Sr₂NI (0001) on a SrWO₄ (112) substrate by r2SCAN+rVV10 => ideal work of separation (W_sep) 0.24 J/m², shortest interfacial contact distance 3.34 Å, interface dipole Δ -0.24 eV
BaBiO₃ (111) on an AlInAs₂ (112) [zincblende (110)] substrate by r2SCAN+rVV10 => ideal work of separation (W_sep) 1.79 J/m², shortest interfacial contact distance 1.74 Å, interface dipole Δ -0.47 eV
PtSi (101) on an InGaAs₂ (112) [zincblende (110)] substrate by r2SCAN+rVV10 (remark: this method failed a lab check: work of separation) => ideal work of separation (W_sep) 1.36 J/m²
Pt₃Sn (111) on MgO (001) by r2SCAN+rVV10 (remark: this method failed a lab check: a work of adhesion's change between two substrates) => separation work 0.85 J/m², interfacial work of adhesion (bounded above by 2γ of the metal) 0.85 J/m², contact angle θ 120 °